p(2×1)-O/Mo(110) (0.5 ML, threefold hollow), O atom (bonded to C, and to 2 Mo of the surface) of intact adsorbed EtCOOH, coverage 0.89 per nm² | r2SCAN+rVV10 | O-C bond distance: 1.26 Å | shortest O–Mo bond length to the surface: 2.18 Å | longest O–Mo(surf) bond length: 2.31 Å | z coordinate relative to the highest non-hydrogen atom of the slab without adsorbate: 0.7 Å
bare Cu(111), O atom (bonded to C, and to Cu of the surface) of intact adsorbed tBuCOOH, coverage 1.14 per nm² | r2SCAN+rVV10 | O-C bond distance: 1.23 Å | bond length between adsorbate O and surface Cu: 2.07 Å | z coordinate relative to the highest non-hydrogen atom of the slab without adsorbate: 2.1 Å
bare, unpassivated amorphous InGaZnO4, O atom (in C2H5O; bonded to C, and to 2 Zn of the surface) of reacted Si(OEt)4 (split into C6H15O3Si (on O and Zn) and C2H5O (on Zn)), coverage 0.86 per nm² | r2SCAN+rVV10 (remark: one small patch, and a learned potential made the glass; other products may be lower) | O-C bond distance: 1.43 Å | shortest O–Zn bond length to the surface: 1.92 Å | longest O–Zn(surf) bond length: 1.93 Å | z coordinate relative to the highest non-hydrogen atom of the slab without adsorbate: 0.1 Å
clean (0001) surface of ruthenium, O atom (bonded to C, and to Ru of the surface; accepting an H bond from O) of intact adsorbed hexafluoroacetylacetone (enol), coverage 0.99 per nm² | r2SCAN+rVV10 | O-C bond distance: 1.39 Å | bond length between adsorbate O and surface Ru: 2.05 Å | H-bond distance as acceptor, measured to the H on the donor O: 1.60 Å | z coordinate relative to the highest non-hydrogen atom of the slab without adsorbate: 2.0 Å
NiAl(110) (clean surface), O atom (bonded to C, and to Al of the surface; one of 2 alike) of intact adsorbed Cr(CO)6, coverage 1.08 per nm² | r2SCAN+rVV10 (remark: at best metastable, as a reacted form is lower) | O-C bond distance: 1.24 Å | bond length between adsorbate O and surface Al: 1.97 Å | z coordinate relative to the highest non-hydrogen atom of the slab without adsorbate: 2.0 Å
Si(100)-(2×1), with one H on each dimer atom, O atom (in CH3O2; bonded to C, and to Si of the surface) of reacted HCOOH (turned into CH3O2 (with H from the slab, on Si)), coverage 0.85 per nm² | r2SCAN+rVV10 (remark: other products may be lower) | O-C bond distance: 1.41 Å | bond length between adsorbate O and surface Si: 1.67 Å | z coordinate relative to the highest non-hydrogen atom of the slab without adsorbate: 1.5 Å
Si0.5Ge0.5(100), with OH on each dimer's Si and H on its Ge, on alternate sides of the row, O atom (in C2H4O2; bonded to C, and to Si of the surface) of reacted acetic acid (inserted into a surface Ge-Si bond), coverage 0.82 per nm² | r2SCAN+rVV10 (remark: one random arrangement of the alloy; other products may be lower) | O-C bond distance: 1.40 Å | bond length between adsorbate O and surface Si: 1.66 Å | z coordinate relative to the highest non-hydrogen atom of the slab without adsorbate: -0.4 Å
silanol-terminated SiO2 (α-cristobalite, (101) face) with 4.9 single ≡Si–OH sites per nm², O atom (in a molecule with no bond to the surface; bonded to C and Si; accepting an H bond from O) of intact adsorbed SiMe3(OMe), coverage 0.61 per nm² | r2SCAN+rVV10 | O-C bond distance: 1.43 Å | O-Si bond distance: 1.68 Å | H-bond distance as acceptor, measured to the H on the donor O: 1.61 Å | z coordinate relative to the highest non-hydrogen atom of the slab without adsorbate: 1.6 Å